Calculated properties

crystal  space group  system  method  effective mass of electrons [m0]
C$_{3}$H$_{8}$ClNO$_{4}$  P2$_{1}$/c, #14  P = 2 GPa  r2SCAN+D3(BJ)-ATM  1.30